Computed values

Calculations on IrZn intermetallic in C2/m with r2SCAN meta-GGA yield a volume per atom of 13.9 Å3/atom.
Calculations on Ba2Ge3AsF2 in P4mm with DFT (PBEsol) yield a volume per atom of 21.8 Å3/atom.
Calculations on MgGeAs in Cmcm with r2SCAN meta-GGA yield a volume per atom of 22.7 Å3/atom.
Calculations on K2Lu3Zn6Ge4 in P3m1 with r2SCAN meta-GGA yield a volume per atom of 22.3 Å3/atom.
Calculations on HfMoSi (hafnium molybdenum silicide) in F-43m with DFT (PBE) yield a volume per atom of 19.5 Å3/atom.
Calculations on Pb2InNbO6 (lead indium niobate) in Cm with HSE06 hybrid DFT yield a volume per atom of 14.4 Å3/atom.
Calculations on PbMgF4 (lead magnesium fluoride) in Cmc2_1 with r2SCAN meta-GGA yield a volume per atom of 13.5 Å3/atom.
With r2SCAN meta-GGA, we obtain for La2YbS4 (lanthanum ytterbium sulfide) in I-42d a volume per atom of 23.2 Å3/atom.